Calculated properties

According to transition-state theory on HSE06-D3(BJ)//r2SCAN+rVV10, the reaction O-H* + MoCl5 → O-MoCl4* + HCl at a full inhibitor layer of (dimethylamino)dimethyl(3,3,3-trifluoropropyl)silane (bound by SiMe2(C2H4CF3)(NMe2) + H* → SiC5H10F3* + C2H7N; 2.1 per nm²), less one molecule per cell, on amorphous SiO$_2$ surface with an OH density of 4.1 nm⁻² (1.45 nm² cell, gas at 10 Pa) (remark: not checked against measurements; one patch of a glass that a learned potential made; the slab has a lower form; with estimated vibrations) has a log10 of the net rate per site in s⁻¹, ignoring competing reactions (250 °C) of 0.4, a log10 of the net rate per site in s⁻¹, ignoring competing reactions (400 °C) of 0.1 and a log10 of the net rate per site in s⁻¹, ignoring competing reactions (550 °C) of 0.0. At the optB88-vdW//r2SCAN+rVV10 level, the reaction O-H* + MoO2Cl2 → O-MoO2Cl* + HCl at a full inhibitor layer of bis(dimethylamino)dimethylsilane (bound by SiMe2(NMe2)2 + H* → SiC4H12N* + C2H7N; 1.7 per nm²), less one molecule per cell, on amorphous HfO$_2$ surface with an OH density of 6.7 nm⁻² (1.19 nm² cell) (remark: not checked against measurements; a lower path may exist; from a constrained structure, not a true saddle; includes a rearrangement of the surface; one patch of a glass that a learned potential made; the top may be a constrained point on the way into the layer) shows a transition-state energy (relative to the separated reactants) of -0.73 eV and a shift of the transition-state energy by the inhibitor (inhibited less uninhibited surface, each at its best site) of 0.23 eV. According to transition-state theory on optB88-vdW//r2SCAN+rVV10, Mo(CO)6 adsorbed on a full inhibitor layer of bis(dimethylamino)dimethylsilane (bound by SiMe2(NMe2)2 → SiC4H12N* + C2H6N*; 1.1 per nm²) on TiN (100), bare (1.78 nm² cell, gas at 10 Pa) (remark: not checked against measurements; with estimated vibrations) has a log10 of the equilibrium fractional coverage by the intact molecule, ignoring reactions (250 °C) of -8.6. According to transition-state theory on r2SCAN+rVV10, the reaction [C4H11O3Si]H* + HfCp(NMe2)3 → [C4H11O3Si]Hf(C5H5)(NMe2)2* + HNMe2 (HfCp(NMe2)3 = (cyclopentadienyl)tris(dimethylamido)hafnium) at a full inhibitor layer of butyltrihydroxysilane (bound by Si(nBu)(OH)3 → SiC4H11O3* + ½ H2; 5.1 per nm²) on clean Ru(0001) (1.57 nm² cell, gas at 10 Pa) (remark: not checked against measurements; from a constrained structure, not a true saddle; with estimated vibrations) has a Arrhenius activation energy of the reaction from the adsorbed state (250 °C) of 3.68 eV, a log10 of the prefactor of the reaction from the adsorbed state in s⁻¹ (250 °C) of 8.4, a log10 of the rate constant of the reaction from the adsorbed state in s⁻¹ (250 °C) of -27.1 and a log10 of the reaction probability per collision (250 °C) of -40.5. According to transition-state theory on r2SCAN+rVV10, the reaction HfI4 → HfI4* (between the inhibitors) at a full inhibitor layer of (dimethylamino)trimethylsilane (bound by SiMe3(NMe2) → SiC5H14N* + ½ H2; 2.0 per nm²) on clean W(110) (1.48 nm² cell, gas at 10 Pa) (remark: not checked against measurements; from a constrained structure, not a true saddle; other bonds change too; the inhibitors move aside, over an unknown barrier; the top may be a constrained point on the way into the layer; with estimated vibrations) has a log10 of the reverse rate constant in s⁻¹ (250 °C) of -12.2. According to transition-state theory on rev-vdW-DF2//r2SCAN+rVV10, (cyclopentadienyl)tris(dimethylamido)hafnium adsorbed on a full inhibitor layer of butyltrihydroxysilane (bound by Si(nBu)(OH)3 → SiC4H11O3* + ½ H2; 5.4 per nm²), less one molecule per cell, on bare Cu(111) (1.48 nm² cell, gas at 10 Pa) (remark: not checked against measurements; the reference layer relaxed to a lower form; with estimated vibrations) has a log10 of the equilibrium fractional coverage by the intact molecule, ignoring reactions (250 °C) of -11.3. At the transition-state theory on ωB97M-V//r2SCAN+rVV10 level, the reaction Ru(tmm)(CO)3 → Ru(tmm)(CO)2* + CO (Ru(tmm)(CO)3 = tricarbonyl(trimethylenemethane)ruthenium) on Cl- and NH-capped β-Si$_3$N$_4$(0001) (6.0 and 6.0 sites/nm², respectively) (1.50 nm² cell, gas at 10 Pa) (remark: r2SCAN+rVV10 missed its lab check on sticking probabilities) shows a Arrhenius activation energy of the reaction from the adsorbed state (250 °C) of 1.64 eV, a log10 of the rate constant of the reaction from the adsorbed state in s⁻¹ (250 °C) of -2.0, a log10 of the reverse rate constant in s⁻¹ (250 °C) of 8.9 and a log10 of the reaction probability per collision (250 °C) of -15.9.